compound; symmetry; system; theory; result
CdAlBr5; Immm, No. 71; -; TM; formation enthalpy -1.0 eV/atom
Y3Rh2ZnIn3; P-62m; -; PET-OMAD-S (machine-learned potential); "elastic stiffness c44 54.54 GPa; isotropic Poisson ratio (VRH) 0.319; aggregate compressional wave velocity VP 4.214 km/s; polycrystalline transverse sound velocity 2.170 km/s; Debye temperature ΘD from the average sound velocity 263.2 K"
Mg3Zn3Se4Te2; P3m1, No. 156; -; PET-OMAD-S (machine-learned potential); compression modulus 48 GPa
MgAl2GeO6; P-3m1, No. 164; (0001) in-plane biaxial strain of -1.6%; HSE06+D3; theoretical band gap 2.1 eV